Computed values

| crystal | space group | system | method | remark | result |
|---|---|---|---|---|---|
| B<sub>4</sub>Ir<sub>4</sub>Y | P4<sub>2</sub>/n | substitutional O impurity at the B site (O<sub>B</sub>), 1 of 16 replaced | DFT (PBEsol) | - | substitution energy -0.6 eV |
| SbSc<sub>2</sub>Se | P-6m2 | - | PET-OMat-S (machine-learned potential) | - | shear modulus (Hill average) 38.88 GPa; Young's modulus (Hill average) 98.60 GPa; elastic constant C11 102.6 GPa; elastic constant C12 37.04 GPa; elastic constant C13 60.90 GPa; elastic constant C33 132.1 GPa |
| Pd3Ag2S | P4132 | neutral S-on-Pd antisite, 24-atom cell, from the pure elements | DFT (r2SCAN) | - | formation energy 1.4 eV |
| Ag<sub>2</sub>MgSSe<sub>3</sub>Si | Cm | - | DFT (r2SCAN) | - | volume 24 Å³/atom |
| O<sub>6</sub>Sn<sub>2</sub>V | C2/m | - | HISS | - | shear modulus (Hill average) 75.48 GPa; Young's modulus (Hill average) 197.5 GPa; highest zone-centre vibration of the computed cell 839.4 cm⁻¹; largest spin moment on one atom 0.868 μB; energy of mixing from SnO2 and VO2 in the C2/m structure 12.09 meV/atom; Poisson's ratio (Hill average) 0.308 |
| AgAl<sub>3</sub>Co | P3m1 | substitutional Fe impurity at the Al site (Fe<sub>Al</sub>) (9-fold site), 1 of 27 replaced | DFT (PBEsol) | - | density of states within about 0.4 eV of the Fermi level 0.344 states/eV per atom; spin polarisation near the Fermi level -7.34 %; net spin moment of the cell 3.703 μB; largest spin moment on one atom 2.797 μB |
| HfTe3 | P21/m | V substituting for Hf, 1 in 8 | rVV10 | doubtful | net spin moment of the cell 0.486 μB |
| cubic CuF<sub>3</sub>K | - | substitutional Fe impurity at the Cu site (Fe<sub>Cu</sub>), 1 of 7 replaced | PBEsol+DMFT | - | largest lasting moment of a d shell in the paramagnet 3.838 μB; largest instantaneous moment of a d shell 3.857 μB |